First-principles data

Calculations on AlCdScTe$_{4}$ in #82 with LAK (remark: doubtful: it includes the strain energy of another functional's geometry) yield a formation energy of -0.72 eV/atom.
With DFT (PBEsol), we obtain for ordered Mg$_{0.5}$Cd$_{0.5}$Se in #122 a formation energy of -0.88 eV/atom.
With DFT (PBEsol), we obtain for RuNiSi4 in R-3m a formation energy of -0.40 eV/atom.
Calculations on MgSnS2 in P4mm with DFT (PBE) (remark: doubtful: it includes the strain energy of another functional's geometry) yield a formation energy of -0.67 eV/atom.